Calculated properties

compound & case & method & remark & result \\
\hline
dissociation step AlH$_{2}$(N(CH$_{3}$)$_{3}$)(ad) → AlH$_{2}$(ad) + N(CH$_{3}$)$_{3}$(ad) on the Ru(0001) slab & - & harmonic transition-state theory on optB88-vdW//rev-vdW-DF2 & the same calculation in rev-vdW-DF2 missed its lab check on barriers & log10 of the forward rate coefficient in s⁻¹ at 200 °C 1.1; log10 of the forward rate coefficient in s⁻¹ at 300 °C 3.3; log10 of the forward rate coefficient in s⁻¹ at 400 °C 4.9; log10 of the site-normalized backward rate constant in s⁻¹ at unit coverages, 300 °C 7.2 \\
decomposition of SiH$_{3}$Cl* to SiH$_{2}$Cl* + H* over silicon-terminated C54 TiSi$_{2}$(111) with additional preadsorbed silicon (8.8 atoms/nm²) & 1.36 nm² cell & harmonic transition-state theory on r2SCAN+rVV10//rev-vdW-DF2 & the same calculation in rev-vdW-DF2 missed its lab check on clean surfaces' barriers & log10 of the forward rate coefficient in s⁻¹ at 200 °C 2.6; log10 of the forward rate coefficient in s⁻¹ at 300 °C 4.2; log10 of the forward rate coefficient in s⁻¹ at 400 °C 5.2; log10 of the site-normalized backward rate constant in s⁻¹ at unit coverages, 300 °C -1.1; log₁₀ of the surface reaction probability per collision from the gas phase at 300 °C -8.3 \\
bond-breaking step O$_{3}$* → O$_{2}$* + O* on oxygen-precovered rhodium (111), 9.9 O nm⁻² & 1.01 nm² cell & harmonic transition-state theory on RPBE//rev-vdW-DF2 & the layer rearranges into a higher form than its reference, and a lower one may exist; it may split as it lands; the saddle has no imaginary mode on a rigid slab; the search may have missed a lower arrangement of the layer & log10 of the forward rate coefficient in s⁻¹ at 200 °C 11.2; log10 of the forward rate coefficient in s⁻¹ at 300 °C 11.4; log10 of the forward rate coefficient in s⁻¹ at 400 °C 11.6 \\
the reaction Al(CH3)3F* + MoF5* → Al(CH3)2F* + Mo(CH3)F5* on Mo(110) & - & harmonic transition-state theory on rev-vdW-DF2 & this method missed its lab check on barriers; the barrier may be far too high, as the path may not begin at the reactant's lowest pose; only an estimate, as no saddle converged; a reactant or product has no intact minimum & log10 of the forward reaction rate per site in s⁻¹ at unit coverages and 200 °C -5.1; log10 of the forward reaction rate per site in s⁻¹ at unit coverages and 300 °C -2.1; log10 of the forward reaction rate per site in s⁻¹ at unit coverages and 400 °C -0.1 \\
the reaction SiF2* → SiF* + F* on Si-terminated IrSi(011) (axes b < a < c) & - & harmonic transition-state theory on rev-vdW-DF2 & this method missed its lab check on barriers & log10 of the forward rate coefficient in s⁻¹ at 200 °C 7.9; log10 of the forward rate coefficient in s⁻¹ at 300 °C 8.7; log10 of the forward rate coefficient in s⁻¹ at 400 °C 9.3; log10 of the site-normalized backward rate constant in s⁻¹ at unit coverages, 300 °C 9.7; log₁₀ of the surface reaction probability per collision from the gas phase at 300 °C 0.0 \\
transfer of one H atom from adsorbed cyclo[CH$_{2}$CH$_{2}$CH$_{2}$CH$_{2}$CH] to the surface, giving cyclo[CH$_{2}$CH$_{2}$CH$_{2}$CHCH]*, on the aluminum-terminated (100) facet of RuAl & - & harmonic transition-state theory on r2SCAN+rVV10//rev-vdW-DF2 & the same calculation in rev-vdW-DF2 missed its lab check on barriers & log10 of the forward rate coefficient in s⁻¹ at 200 °C 1.9; log10 of the forward rate coefficient in s⁻¹ at 300 °C 3.9; log10 of the forward rate coefficient in s⁻¹ at 400 °C 5.3; log10 of the site-normalized backward rate constant in s⁻¹ at unit coverages, 300 °C 8.4 \\
bond cleavage in adsorbed C$_{2}$H$_{5}$ yielding CH$_{3}$CH* + H* on the Mo/Si termination of tetragonal MoSi$_{2}$(110) & - & harmonic transition-state theory on r2SCAN+rVV10//rev-vdW-DF2 & the same calculation in rev-vdW-DF2 missed its lab check on barriers & log10 of the forward rate coefficient in s⁻¹ at 200 °C 8.2; log10 of the forward rate coefficient in s⁻¹ at 300 °C 9.1; log10 of the forward rate coefficient in s⁻¹ at 400 °C 9.7; log10 of the site-normalized backward rate constant in s⁻¹ at unit coverages, 300 °C 6.2 \\
C$_{2}$H$_{4}$* + O* -> CH$_{2}$CH* + OH* on Pt (111) & - & harmonic transition-state theory on optB88-vdW//rev-vdW-DF2 & the same calculation in rev-vdW-DF2 missed its lab check on barriers & log10 of the forward reaction rate per site in s⁻¹ at unit coverages and 200 °C -1.2; log10 of the forward reaction rate per site in s⁻¹ at unit coverages and 300 °C 1.3; log10 of the forward reaction rate per site in s⁻¹ at unit coverages and 400 °C 3.0; log10 of the site-normalized backward rate constant in s⁻¹ at unit coverages, 300 °C 2.4 \\
reaction Ir(EtCp)(cod)* → Ir(cyclo[C(CHCH3)CHCHCHCH])(cod)* + H* on Ir(111) precovered with 0.6 (EtCp) per nm² & 1.61 nm² cell, cod: 1,5-cyclooctadiene & harmonic transition-state theory on r2SCAN+rVV10//rev-vdW-DF2 & the same calculation in rev-vdW-DF2 missed its lab check on clean surfaces' barriers; may be too fast, as any rise to the separated fragments isn't counted & log10 of the forward rate coefficient in s⁻¹ at 200 °C 6.1; log10 of the forward rate coefficient in s⁻¹ at 300 °C 7.3; log10 of the forward rate coefficient in s⁻¹ at 400 °C 8.1 \\
elementary step BCl$_{3}$* + * → BCl$_{2}$* + Cl* on Co(0001) & - & harmonic transition-state theory on optB88-vdW//rev-vdW-DF2 & the same calculation in rev-vdW-DF2 missed its lab check on barriers & log10 of the forward rate coefficient in s⁻¹ at 200 °C 12.1; log10 of the forward rate coefficient in s⁻¹ at 300 °C 12.2; log10 of the forward rate coefficient in s⁻¹ at 400 °C 12.3; log10 of the site-normalized backward rate constant in s⁻¹ at unit coverages, 300 °C 7.1; log₁₀ of the surface reaction probability per collision from the gas phase at 300 °C 0.0 \\
elementary step CH3C(CH2)NC(CH3)NCCH3* → CH3CNC(CH3)NC(CH2)CH2* + H* on the Ni-terminated (100) surface of δ-Ni2Si (axes b < a < c) & - & harmonic transition-state theory on optB88-vdW//rev-vdW-DF2 & the same calculation in rev-vdW-DF2 missed its lab check on barriers & log10 of the forward rate coefficient in s⁻¹ at 200 °C 4.7; log10 of the forward rate coefficient in s⁻¹ at 300 °C 6.1; log10 of the forward rate coefficient in s⁻¹ at 400 °C 7.2; log10 of the site-normalized backward rate constant in s⁻¹ at unit coverages, 300 °C 8.4 \\
SiClI$_{2}$_ads → SiI$_{2}$_ads + Cl_ads on silicon-terminated NiSi$_{2}$(111) & - & harmonic transition-state theory on optB88-vdW//rev-vdW-DF2 & the same calculation in rev-vdW-DF2 missed its lab check on barriers; a reactant or product has no intact minimum & log10 of the forward rate coefficient in s⁻¹ at 200 °C 5.5; log10 of the forward rate coefficient in s⁻¹ at 300 °C 6.8; log10 of the forward rate coefficient in s⁻¹ at 400 °C 7.7 \\
the reaction PH2* → PH* + H* on Al/Rh-terminated RhAl(110) & - & harmonic transition-state theory on rev-vdW-DF2 & this method missed its lab check on barriers & log10 of the forward rate coefficient in s⁻¹ at 200 °C 9.9; log10 of the forward rate coefficient in s⁻¹ at 300 °C 10.5; log10 of the forward rate coefficient in s⁻¹ at 400 °C 11.0; log10 of the site-normalized backward rate constant in s⁻¹ at unit coverages, 300 °C 9.9 \\
the reaction C2H5* → CH3CH* + H* on Ni(111) & - & harmonic transition-state theory on r2SCAN+rVV10//rev-vdW-DF2 & the same calculation in rev-vdW-DF2 missed its lab check on barriers & log10 of the forward rate coefficient in s⁻¹ at 200 °C 8.8; log10 of the forward rate coefficient in s⁻¹ at 300 °C 9.6; log10 of the forward rate coefficient in s⁻¹ at 400 °C 10.1; log10 of the site-normalized backward rate constant in s⁻¹ at unit coverages, 300 °C 7.5 \\
Al(CH$_{3}$)$_{2}$Cl$_{2}$_ads → Al(CH$_{3}$)$_{2}$Cl_ads + Cl_ads on aluminum-terminated Al$_{3}$Ti(110) & - & harmonic transition-state theory on rev-vdW-DF2 & this method missed its lab check on barriers; the saddle is mainly another motion than the bond's breaking & log10 of the forward rate coefficient in s⁻¹ at 200 °C 7.6; log10 of the forward rate coefficient in s⁻¹ at 300 °C 8.5; log10 of the forward rate coefficient in s⁻¹ at 400 °C 9.1 \\
reaction AlCl3* → AlCl2* + Cl* on Al-terminated θ-CuAl2(001) precovered with 15.7 Al per nm² & 1.46 nm² cell & harmonic transition-state theory on RPBE//rev-vdW-DF2 & may be too fast, as any rise to the separated fragments isn't counted & log10 of the forward rate coefficient in s⁻¹ at 200 °C 10.8; log10 of the forward rate coefficient in s⁻¹ at 300 °C 11.1; log10 of the forward rate coefficient in s⁻¹ at 400 °C 11.4; log₁₀ of the surface reaction probability per collision from the gas phase at 300 °C 0.0 \\
formation of cyclo[CH(SiH$_{2}$)CHCHCHCH]* and H* from cyclo[CH(SiH$_{3}$)CHCHCHCH]* on the CoSi(100) facet with Co/Si termination & - & harmonic transition-state theory on rev-vdW-DF2 & this method missed its lab check on barriers; the barrier may be too low, as DFT didn't follow the whole path; it probably has a faster way to split & log10 of the forward rate coefficient in s⁻¹ at 200 °C 12.1; log10 of the forward rate coefficient in s⁻¹ at 300 °C 12.4; log10 of the forward rate coefficient in s⁻¹ at 400 °C 12.5; log10 of the site-normalized backward rate constant in s⁻¹ at unit coverages, 300 °C 7.3; log₁₀ of the surface reaction probability per collision from the gas phase at 300 °C 0.0 \\
surface reaction AlI* + H* = Al* + HI* on the Al/Ni-terminated (110) facet of NiAl & - & harmonic transition-state theory on rev-vdW-DF2 & this method missed its lab check on barriers; only an estimate, as no saddle converged & log10 of the forward reaction rate per site in s⁻¹ at unit coverages and 200 °C -9.2; log10 of the forward reaction rate per site in s⁻¹ at unit coverages and 300 °C -5.2; log10 of the forward reaction rate per site in s⁻¹ at unit coverages and 400 °C -2.3; log10 of the site-normalized backward rate constant in s⁻¹ at unit coverages, 300 °C 10.9 \\
the reaction C2H2* → 2 CH* on Al/Sc-terminated Al3Sc(111) & - & harmonic transition-state theory on optB88-vdW//rev-vdW-DF2 & the same calculation in rev-vdW-DF2 missed its lab check on barriers & log10 of the forward rate coefficient in s⁻¹ at 200 °C 3.1; log10 of the forward rate coefficient in s⁻¹ at 300 °C 4.9; log10 of the forward rate coefficient in s⁻¹ at 400 °C 6.1; log10 of the site-normalized backward rate constant in s⁻¹ at unit coverages, 300 °C 6.7; log₁₀ of the surface reaction probability per collision from the gas phase at 300 °C 0.0 \\
the reaction COH* → OH* + C* on Si-terminated PtSi(011) (axes b < a < c) & - & harmonic transition-state theory on optB88-vdW//rev-vdW-DF2 & the same calculation in rev-vdW-DF2 missed its lab check on barriers; the surface itself rearranges & log10 of the forward rate coefficient in s⁻¹ at 200 °C -2.5; log10 of the forward rate coefficient in s⁻¹ at 300 °C 0.1; log10 of the forward rate coefficient in s⁻¹ at 400 °C 2.0 \\
elementary step SiH$_{2}$* → SiH* + H* on the Si-terminated (210) surface of TiSi (cell with b < c < a) & - & harmonic transition-state theory on r2SCAN+rVV10//rev-vdW-DF2 & the same calculation in rev-vdW-DF2 missed its lab check on barriers & log10 of the forward rate coefficient in s⁻¹ at 200 °C 7.2; log10 of the forward rate coefficient in s⁻¹ at 300 °C 8.3; log10 of the forward rate coefficient in s⁻¹ at 400 °C 9.1; log10 of the site-normalized backward rate constant in s⁻¹ at unit coverages, 300 °C 10.7 \\
CH$_{3}$CH* → CH$_{3}$* + CH* on Ru/Si-terminated RuSi(110) with the CsCl structure & - & harmonic transition-state theory on rev-vdW-DF2 & this method missed its lab check on barriers & log10 of the forward rate coefficient in s⁻¹ at 200 °C 1.2; log10 of the forward rate coefficient in s⁻¹ at 300 °C 3.3; log10 of the forward rate coefficient in s⁻¹ at 400 °C 4.7; log10 of the site-normalized backward rate constant in s⁻¹ at unit coverages, 300 °C 4.9 \\
scission of CH$_{3}$NH* into CH$_{3}$N* and H* on Si-terminated MnP-type RhSi(011) (cell axes ordered b < a < c) & - & harmonic transition-state theory on optB88-vdW//rev-vdW-DF2 & the same calculation in rev-vdW-DF2 missed its lab check on barriers & log10 of the forward rate coefficient in s⁻¹ at 200 °C -4.1; log10 of the forward rate coefficient in s⁻¹ at 300 °C -1.3; log10 of the forward rate coefficient in s⁻¹ at 400 °C 0.8; log10 of the site-normalized backward rate constant in s⁻¹ at unit coverages, 300 °C 8.1 \\
the reaction Cu(hfac)* + O* → Cu(CF3C(O)CC(CF3)O)* + OH* on Cu(111) & hfac: hexafluoroacetylacetonate & harmonic transition-state theory on RPBE//rev-vdW-DF2 & - & log10 of the forward reaction rate per site in s⁻¹ at unit coverages and 200 °C -11.7; log10 of the forward reaction rate per site in s⁻¹ at unit coverages and 300 °C -7.5; log10 of the forward reaction rate per site in s⁻¹ at unit coverages and 400 °C -4.4; log10 of the site-normalized backward rate constant in s⁻¹ at unit coverages, 300 °C 1.1 \\